Computed values

compound & system & theory & remark & energy of the equally strained parent crystal relative to the unstrained bulk monoclinic (P21/c) phase [meV per cation] \\
\hline
freestanding (001)-oriented HfO$_{2}$ thin film 6 cation layers thick, cut from the ferroelectric orthorhombic Pca2_1 phase & polar c axis, -3% in-plane biaxial strain, unpassivated, face labels refer to the polarization before relaxation & HSE06 on r²SCAN+rVV10 geometries & not checked against measurements & 176.0 \\
unsupported 5-cation-layer ZrO$_{2}$ (111) slab cleaved from the cubic Fm-3m phase & at +1.5% biaxial strain, bare, held to its symmetry & one-shot HSE06 on r²SCAN+rVV10 orbitals and geometries & not checked against measurements & 192.5 \\